Calculated properties

Si–Si bond breaking by F⁻ attack on SiH2(OH)-SiH2OH in water (cluster model for Si), plus 3 explicit H2O, etchant conc. 1 M, proceeding associatively
functional: r2SCAN-D4/SMD//B3LYP-D4
remark: this method missed its lab check
Gibbs energy of the reactant complex relative to the separated reactants (25 °C): 1.6 kJ/mol
Gibbs energy of the first transition state relative to the separated reactants (Si-F forms, 25 °C): 26.2 kJ/mol
Gibbs energy of the first intermediate relative to the separated reactants (adduct, 25 °C): 22.5 kJ/mol
Gibbs energy of the second transition state relative to the separated reactants (Si-Si breaks, 25 °C): 62.6 kJ/mol
Gibbs energy of the second intermediate relative to the separated reactants (with the bond broken and a new group on the center, 25 °C): 48.7 kJ/mol
Gibbs energy of the product complex relative to the separated reactants (25 °C): -98.8 kJ/mol

wurtzite-structure AlN with 16.7% of its cation sites occupied by Sc, (0001) film, equibiaxial strain -3%, one SQS realization (Al40Sc8N48), single polarization domain
functional: DFT-PBEsol
remark: not checked against measurements
piezoelectric constant d33,f of a clamped film (along its normal): 3.63 pm/V

[Al(OH)3-OSi(OH)3]⁻ + OH⁻ reaction (Al–O bond cleavage, aqueous, cluster model of Al silicate), 3 additional explicit water molecules, 1 M etchant, hydrolysis
functional: PBE0-D3(BJ)/SMD//B3LYP-D4
remark: this method missed its lab check; continuum solvation is poor at so high a charge; the metal has fewer neighbors than in many solids, so may react far more easily than its film; the metal may hold too few waters; ωB97M-V's barriers on metals are below measured ones; forms with a further bridge, which can be much lower, were left out
Gibbs energy barrier at 25 °C (largest rise from the reactants or any minimum reached first): 45.4 kJ/mol
log10 of the Eyring rate per bond in s⁻¹ (25 °C, 1 mol/L of etchant): 4.8

pristine Mo(110) compared to a-SiO2 with a surface OH density of 4.1 per nm², initial uptake of (tert-butylimido)tris(dimethylamido)tantalum with no inhibitor, precursor partial pressure 10 Pa
functional: transition-state theory on rev-vdW-DF2//r2SCAN+rVV10 (no better than guessing on published processes)
remark: this method missed its lab check on sticking probabilities; first steps on ideal surfaces, not a film's selectivity; one patch of a glass that a learned potential made; the slab has a lower form; this approach missed its lab check on selectivity; uptake on Mo(110) may be too high
log10 of the uptake rate on Mo(110) over that on SiO2 (150 °C): 0.0
log10 of the uptake rate on Mo(110) over that on SiO2 (250 °C): 0.0
log10 of the uptake rate on Mo(110) over that on SiO2 (350 °C): 0.1

CNb2S MAX phase, r2SCAN-optimized geometry
functional: r2SCAN + SOC + Boltzmann transport with a constant relaxation time
remark: the same calculation in r2SCAN missed its lab check on Hall coefficients for a constant mean free path; a component's sign depends on the scattering that is assumed; so anisotropic that a polycrystal's value can lie far from the mean
ordinary weak-field Hall coefficient at 295 K (negative if electron-like) (field along a): 0.441 ×10⁻¹⁰ m³/C
ordinary weak-field Hall coefficient at 295 K (negative if electron-like) (field along c): 1.45 ×10⁻¹⁰ m³/C
ordinary weak-field Hall coefficient at 295 K (negative if electron-like) (averaged over directions): 0.778 ×10⁻¹⁰ m³/C

gas-phase dissociation B(allyl)Me2 → BMe2 + allyl
functional: ωB97M-V//ωB97X-D3(BJ)
remark: not checked against measurements
bond dissociation energy at 0 K: 3.79 eV

Cu (111), bare, (cyclopentadienyl)tris(dimethylamido)hafnium adsorbed on a full inhibitor layer of iodoethane (bound by EtI → C2H5* + I*; 2.7 per nm²), less one molecule per cell,, 1.48 nm² periodic slab, gas held at 10 Pa
functional: transition-state theory on optB88-vdW//r2SCAN+rVV10
remark: not checked against measurements; with estimated vibrations
log10 of the equilibrium fractional coverage by the intact molecule, ignoring reactions (250 °C): -4.2

a-InGaZnO4, O atom (bonded to 1 In, 1 Ga and 2 Zn; 2.60 Å from the defect) at interstitial H (charge -1; as H on metal; nearest metals Ga at 1.6 Å, In at 2.5 Å, In at 2.8 Å, In at 3.1 Å and Ga at 3.2 Å)
functional: LAK on r2SCAN geometries
remark: such values missed their lab check; a learned potential made the glass; usually not the lowest form at this charge; the sign means little, as η is near 1
quadrupole coupling C_Q of ¹⁷O: -1.86 MHz

wurtzite ZnO (P63mc), vacancy of O, charge +1, spin 1/2, about C3v symmetry, nucleus: Zn with 3 O at 1.93 to 1.94 Å, with the most spin, mean of 3 alike
functional: r2SCAN on HSE06 geometries
remark: this charge is never the stable one
quadrupole coupling eQVzz/h of ⁶⁷Zn: 43.6 MHz
net spin on the atom (in its Voronoi cell): 0.148 electrons

polar o-phase (Pca21) ZrO2 (100) film with 6 layers of metal ions and vacuum on both sides, polar axis c, 1×2 cell, bare, doped with 1 Al for Zr and 1 interstitial H per 51 Å² cell, dopants in the middle layers
functional: r2SCAN+rVV10
remark: not checked against measurements; the doped film is only metastable; the k-mesh can miss a band edge
ionisation energy (face with the higher vacuum level): 7.58 eV
ionisation energy (face with the lower vacuum level): 7.52 eV
electron affinity (face with the higher vacuum level): 3.57 eV
electron affinity (face with the lower vacuum level): 3.51 eV
calculated band gap (counting any surface states): 4.01 eV

[Zr(C2H4NO2)2(OH)2(H2O)] species in an aqueous medium, capped octahedral, singlet, ligand bound by 2 amine N and 2 carboxyl O; ligand, in any protonation state: glycinate
functional: ωB97M-V/SMD//B3LYP-D4 with no outer waters
intrinsic atomic orbital charge on Zr: 1.71 e
mean intrinsic atomic orbital charge per glycinate ligand: -0.46 e
intrinsic atomic orbital charge on the water ligand: 0.17 e
mean intrinsic atomic orbital charge per hydroxide ligand: -0.48 e
intrinsic atomic orbital charge on the most positive H: 0.435 e

Co (0001), bare, inhibitor layer of 3-hexyne (bound by hexyne → C6H9* + ½ H2), 1.47 nm² supercell
functional: RPBE//r2SCAN+rVV10
remark: r2SCAN+rVV10 missed its lab check on layers' densities and losses
reaction energy per added molecule (from 0 to 0.7 per nm²): -0.74 eV
reaction energy per added molecule (from 0.7 to 1.4 per nm²): -0.61 eV
reaction energy per added molecule (from 1.4 to 2 per nm²): -0.54 eV
reaction energy per added molecule (from 2 to 2.7 per nm²): 0.34 eV
reaction energy per added molecule (from 2.7 to 3.4 per nm²): 2.19 eV
reaction energy per added molecule (from 3.4 to 4.1 per nm²): 3.56 eV

MoOBr adsorbed on Mo(321)
functional: optB88-vdW//rev-vdW-DF2
remark: the same calculation in rev-vdW-DF2 missed its lab check; some starts fell apart, so it may be short-lived
adsorption energy (negative if bound): -6.94 eV
formation energy (against Mo(s), HBr(g), H2O(g) and H2(g)): -3.83 eV

elementary step CH4* + * → CH3* + H* on Pt(111)
functional: harmonic transition-state theory on RPBE//rev-vdW-DF2
remark: the reactant is unbound in this method, so this means little
log10 of the forward rate constant in s⁻¹ (200 °C): 1.9
log10 of the forward rate constant in s⁻¹ (300 °C): 3.5
log10 of the forward rate constant in s⁻¹ (400 °C): 4.7

gas-phase reaction GaH2(NEt2) → GaH2 + NEt2
functional: PBE0-D3(BJ)
Ga-N distance to the leaving ligand in the reactant: 1.811 Å
total Wiberg-Mayer bond order to the leaving ligand: 1.09
relaxed force constant of the bond that breaks: 374 N/m
Bader charge on the leaving ligand in the reactant: -0.51 e
electronic dissociation energy to unrelaxed fragments: 353 kJ/mol

TaBr3/ε-TaN(10-11) (N-terminated surface)
functional: rev-vdW-DF2
zero-point energy change on adsorption: 0.03 eV
net Bader charge on the adsorbate: -0.23 e
work function change on adsorption (one adsorbate per 1.12 nm²): -0.10 eV
highest harmonic wavenumber of the adsorbate: 199 cm-1